Simulation summary

* YHCl2 (P63/mmc), +1% uniaxial strain along [1-100]: HSE06+D3(BJ) calculated band-gap energy 5.30 eV
* VCu2NaS4 (P-42m, #111), +2.4% uniaxial strain along [110]: r2SCANh calculated band-gap energy 1.79 eV
* ordered ZrPdCuGa0.5Al0.25In0.25 (I-42m, #121): PBEsol calculated band-gap energy 0.00 eV
* TlAg2RbSe2 (P-3m1, #164), P-3m1 order with 62% unlike pairs: HSE06 calculated band-gap energy 1.19 eV
* Ga4AgCuPt2 (Pm, #6): HSE06 calculated band-gap energy 0.00 eV
* CoIr9Ru2 (P4/mmm, #123), at 1.5 GPa: SCAN+rVV10 calculated band-gap energy 0.00 eV
* Ga2AlB2As5 (Cm), +1% biaxial strain in the (010) plane: r²SCAN calculated band-gap energy 0.73 eV
* AlGaS2Se (Cmc21), +1.6% biaxial strain in the (010) plane, other dimensions held: rev-vdW-DF2 calculated band-gap energy 2.01 eV
* MgLi2GeTe4 (I-4, #82): HSE06 calculated band-gap energy 1.96 eV
* Hf2B3C (Imm2, #44), -3% uniaxial strain along [010]: MN15-L calculated band-gap energy 0.00 eV
* Co6W (I4/mmm, #139): TM calculated band-gap energy 0.00 eV
* Ca6SO2Cl6 (P-31m, #162): HSE06+D3(BJ) calculated band-gap energy 5.05 eV
* BaAu2P4 (Fddd): HSE06 calculated band-gap energy 0.66 eV
* SrC2 (P-1), started as P-1 (form 2): HSE06 calculated band-gap energy 3.04 eV
* C4H4TlI3N2 (P-1, #2), at 4 GPa: HSE06+D3(BJ) calculated band-gap energy 2.31 eV
* NiHf2Si2 (C2/m, #12), +2.4% biaxial strain in the (001) plane, other dimensions held: AM05 calculated band-gap energy 0.00 eV